crystal & system & method & remark & result \\
\hline
the gas-phase oxygen transfer RuCl2(CO)2 + N2O → RuOCl2(CO)2 + N2 & - & r²SCAN-D4//ωB97X-D3(BJ) & the same calculation in ωB97M-V missed its lab check on transition metals' reaction enthalpies; spin-contaminated; a ground state's spin is unsure & ΔH_r(T = 298 K) -36.2 kJ/mol \\
amorphous InGaZnO4 quenched at 270 K/ps & Zn atom (neighbours O at 2.00, 2.01 and 2.02 Å; H at 1.68 Å; nearest metal Zn at 3.05 Å; 1.68 Å from the defect) at two interstitial H from a split H2 (charge 0; as one H on metal and a hydroxyl; the metals nearest to either H are Zn at 1.7 Å, In at 2.1 Å, Zn at 2.5 Å, Zn at 2.5 Å and In at 2.7 Å) & HSE06 on r²SCAN geometries & such values missed their lab check; a learned potential made the glass & C_Q (e²qQ/h) of ⁶⁷Zn -7.0 MHz; EFG asymmetry parameter η 0.13 \\